1. low-cristobalite SiO2 (101) facet carrying trimethylsilyloxy groups at 2.4/nm² and OH at 2.4/nm², F atom (bonded to Si of the surface) of reacted F2 (split into F (on Si) and CH3F (with CH3 from the slab, with no bond to the surface)), adsorbed at a surface density of 0.61 × 10¹⁴ per cm²: PBEsol ΔSCF on r²SCAN+rVV10 geometries (remark: not checked against measurements; one of several forms of this termination; other products may be lower) F 1s core-electron binding energy shift (ΔCEBE) relative to F bound to F in an isolated F2 molecule -5.65 eV
2. amorphous InGaZnO_x (In/Ga/Zn molar ratio 3/1/2), Ga atom (neighbours O at 1.83, 1.83 and 1.86 Å; nearest metal In at 2.78 Å; 1.79 Å from the defect) with the most spin in its sphere at an O vacancy (charge +1; the missing O was bonded to 1 In, 1 Ga and 2 Zn; nearest metals Ga at 1.8 Å, In at 2.0 Å, Zn at 2.6 Å, Zn at 2.8 Å and Zn at 2.9 Å): HSE06 on r²SCAN geometries (remark: a learned potential made the glass; the structure isn't a minimum in HSE06; this form is never the stable one in HSE06) Ns↑ − Ns↓ in the atom's PAW sphere 0.072 electrons, p-electron spin moment of the atom within its PAW sphere 0.099 electrons, local d spin magnetization in the PAW sphere 0.014 electrons